First-principles data

compound; symmetry; system; theory; average distance from each atom to its closest neighbor [Å]; geometric slab thickness excluding atomic radii [Å]; shortest interatomic distance d_min [Å]
C16 Zr₂Ni(101) slab; I4/mcm, #140; 10.0-Å-thick slab; r²SCAN; 2.625; 8.672; 2.531
HfSnO₄(010) slab; P2₁/m, #11; 7.0-Å-thick slab; PBE; 1.999; 6.305; 1.956
In₂GaAs₃(11-20) slab; P3m1, #156; 6.4-Å-thick slab; PBE; 2.574; 4.908; 2.466
Cs2S3; Cmc21; (100) surface, 15.7 Å film; PBE; 2.632; 14.82; 2.078